K₃AgAu₂Cl₆ (C2/m); DFT-HSE06 (remark: doubtful: it includes the strain energy of another functional's geometry); excess enthalpy over a mechanical mixture of C2/m KAuCl₂ and C2/m KAgCl₂: -1.589 meV per atom